Calculated properties

| Formula | Case | Method | Remark | Si 2p3/2 binding energy (referenced to the vacuum level of the adsorbate-free surface, calibrated to one measured line) [eV] | Si 2p3/2 core-level shift with respect to the substrate line [eV] |
|---|---|---|---|---|---|
| Si(100)-(2×1) with the dangling bond of every dimer atom saturated by one F | surface Si atom (bonded to 3 Si, and to F of the adsorbate; 2.8 Å below the adsorbate-free surface's top heavy atom) beside reacted ClF3 (split into Cl (on Si) and 3 × F (on Si)), adsorption density 0.85 nm⁻² | HSE06 ΔSCF on r2SCAN+rVV10 geometries | other products may be lower | 106.77 | 1.05 |